Computed values

Cd7 Se1 Te7 Zn1 (Pmm2)
functional: HSE06
remark: doubtful: it includes the strain energy of another functional's geometry
energy of mixing from Zn8SeTe7 and Cd8SeTe7 in the Pmm2 structure: 10.90 meV/atom